GGA-PBEsol run on wurtzite HgS (P63mc), (10-10) surface, 10.8 Å film finished: surface energy γ = 0.21 J m⁻²
PET-OMAD-S (machine-learned potential) run on N6 Sc5 Y1 (C2/m), (100) surface plane, 14.6 Å thick finished: surface energy γ = 2.94 J m⁻²
PET-OMAD-S (machine-learned potential) run on Ca2ZnSn (Amm2), (010) surface, 4.4 Å film finished: surface energy γ = 0.65 J m⁻²
PET-OMat-S (machine-learned potential) run on C1 Ge1 Pb1 Si1 (R3m), (11-20) surface plane, 3.8 Å thick finished: surface energy γ = 0.75 J m⁻²
GGA-PBEsol run on SiO2 (I41/amd), (100) surface, 5.3 Å film finished: surface energy γ = 1.37 J m⁻²; vs observed: SiO2 (amorphous): mean surface energy = 0.27 J/m² (surface enthalpy)
SevenNet-0 (machine-learned potential) run on As1 B4 N2 P1 (P3m1), (11-20) surface plane, 4.4 Å thick finished: surface energy γ = -0.06 J m⁻²
r²SCAN+D3(BJ)-ATM run on Mo2 Na3 O6 W1 (C2/m), (100) surface plane, 10.1 Å thick (remark: doubtful: it includes the strain energy of another functional's geometry) finished: surface energy γ = 1.51 J m⁻²
MACE-MPA-0 (machine-learned potential) run on pyrite-type osmium disulfide (Pa-3), (001) surface plane, 11.2 Å thick finished: surface energy γ = 1.32 J m⁻²